First-principles data

* Ir1 S2 (R$\bar{3}$m, #166): r²SCAN+rVV10 (remark: doubtful: the average over energy may be far from the value at the Fermi level itself, and can even change the other way) density of states within about 0.2 eV of the Fermi energy 0.861 states/eV per atom
* Ag9Cu (P4/m), +3% biaxial strain in the (100) plane, other dimensions held: AM05 theoretical E$_{gap}$ 0.00 eV
* Cu4 Hg1 Se4 Sn2 Te4 Zn1 (Amm2, #38): r²SCAN average volume per atom 26.7 Å³ per atom
* SrZrSO6 (P312): HSE06 theoretical density 4.348 g cm⁻³, average nearest-neighbour interatomic distance 1.810 angstrom, a 5.102 angstrom, c 5.200 angstrom, ⟨d$_{NN}$⟩ (S site, 6-fold coordination) 1.666 angstrom
* InF3 (R-3c): GGA-PBEsol (remark: without LO-TO splitting) top zone-centre optical mode 582 cm-1
* Ca3 O5 Si1 (I4/mcm, #140): LDA theoretical E$_g$ (direct) 3.904 eV
* CrNi2Al (Pm-3m): MS-PBEl (remark: not the ground state) theoretical E$_{gap}$ 0.00 eV
* NaSrRhF6 (P312), +2.4% biaxial strain in the (0001) plane: PET-MAD-S 1.6 (machine-learned potential) average volume per atom 15.2 Å³ per atom
* Br2 Li1 O4 Sb3 (Amm2, #38): B1WC theoretical E$_g$ (direct) 3.581 eV
* Ag6 Ga1 Mg5 (Immm, #71): GGA-PBEsol lowest Γ-point phonon frequency excluding acoustic modes (imaginary reported as negative) 41.16 cm-1
* BaMg2P2O8 (P-3), -1% biaxial strain in the (0001) plane: TASK theoretical E$_{gap}$ 7.98 eV
* ordered MgSe$_{0.125}$Te$_{0.875}$ (Pmm2, #25), [010] axis strained uniaxially by +4.5%: SCAN directionally averaged hole effective mass (harmonic mean) 0.476 m0, strain energy 7.364 meV/atom, uniaxial stress (tension positive) 1.610 GPa
* Si3 W2 (C2/m, #12): GGA-PBEsol heat of formation 0.01 eV/atom
* Au2 Nb1 Zn1 (Fm$\bar{3}$m, #225): r²SCAN average volume per atom 16.9 Å³ per atom
* Cu3 Ga2 Pd3 (Pmmm, #47): HSE06 lowest Γ-point phonon frequency excluding acoustic modes (imaginary reported as negative) 90.11 cm-1
* Al8 Co1 Pt2 Ru5 (I4/mmm, #139), +2% (100) biaxial strain, out-of-plane dimension fixed: r²SCAN average nearest-neighbour interatomic distance 2.566 angstrom, shortest center-to-vertex distance in the Al coordination polyhedron 2.527 angstrom, d$_{max}$ from Al to its first coordination shell 3.315 angstrom
* Mo4 Nb1 Ta2 W2 (C2/m, #12): GGA-PBEsol density of states within about 0.2 eV of the Fermi energy 0.437 states/eV per atom
* Hf1 Rh5 (Cmmm, #65): RPA@r²SCAN heat of formation -0.46 eV/atom
* Au8Ag2InGa (P2/m): HISS density of states within about 0.4 eV of the Fermi energy 0.234 states/eV per atom
* C4 Hf2 Si1 Ti1 (P3m1, #156), P3m1-type order, 40% pairs of dissimilar atoms: HSE06 a 3.447 angstrom, c 10.58 angstrom, theoretical density 7.337 g cm⁻³, average nearest-neighbour interatomic distance 1.989 angstrom
* C6H15Cl3CuN2O (Pna21), at 0.5 GPa: rVV10 net magnetic moment μ 0.04 Bohr magnetons per atom
* Al2 Ba2 In1 S8 V1 (P$\bar{4}$2m, #111): r²SCAN heat of formation -1.58 eV/atom
* SrBiF6 (R-3m), at 8 GPa: GGA-PBEsol density of states within about 0.2 eV of the Fermi energy 0.323 states/eV per atom
* BiFeO3 (P4mm), +1.2% uniaxial strain along [110]: r²SCAN+rVV10 a 3.734 angstrom, c 4.659 angstrom, theoretical density 8.000 g cm⁻³, average nearest-neighbour interatomic distance 1.985 angstrom, shortest center-to-vertex distance in the Fe coordination polyhedron 1.832 angstrom, d$_{max}$ from Fe to its first coordination shell 1.975 angstrom; vs lab value: unstrained BiFeO3 (rhombohedral R3c): density = 8.33 g/cm³ (powder, X-ray density, XRD Rietveld)